* BaGa4Te7 (Pmn2_1): r2SCAN meta-GGA formation energy from the elements -0.70 eV per atom
* CoGe (cobalt monogermanide) (P-62m), start: r²SCAN: G₀W₀@r²SCAN G0W0 quasiparticle weight at the Fermi level (r2SCAN starting point) 0.63, quasiparticle band narrowing at the Fermi energy (G₀W₀ on top of r²SCAN) 14 %, G0W0 occupied bandwidth (r2SCAN starting point) 13.70 eV
* SrCa3Al2Ge2O12 (P-4m2), (211) slab: r²SCAN+rVV10 surface energy σ 1.26 J m⁻²
* V4S7 (P-3), (0001) slab: r2SCAN meta-GGA surface energy σ 0.36 J m⁻²
* Ga4Al2Sb5As (P3m1): r²SCAN+rVV10 calculated band gap 0.33 eV
* Bi3(TeO6)(BO3) (P63): HSE06 hybrid DFT κL along a at room temperature (HSE06, BTE) 1.93 W/m-K, lattice contribution to the thermal conductivity along b at room temperature (Boltzmann transport, HSE06 hybrid functional) 1.93 W/m-K, lattice thermal conductivity along the c axis at room temperature (BTE, HSE06) 2.20 W/m-K, κ-weighted median phonon MFP (HSE06, BTE, 300 K) 26.9 nm, HSE06-BTE average κ_lat at room temperature with no isotope scattering 2.06 W/m-K, HSE06-BTE ratio of four-phonon to total scattering for heat-conducting modes at room temperature 7.8 %
* V3C8O6 (P-31m): r2SCAN meta-GGA D_calc 3.26 g/cm^3, energy above the convex hull of competing phases 105 meV per atom, cohesive energy (E_coh) 6.70 eV per atom, electronic density of states at the Fermi level N(EF) 0.23 per eV per atom
* Hf2Zr3Pt3 (P6_3/mcm): r2SCAN meta-GGA Allen-Dynes logarithmic average frequency ωln calculated with the r2SCAN functional 9.7 meV, r2SCAN London penetration depth λL in the clean limit 99 nm, ξ0 (clean limit, r2SCAN) 51 nm, superconducting gap variation over the Fermi surface (r2SCAN) 49 %, electron–phonon coupling constant times mean square phonon energy in r2SCAN 110 meV²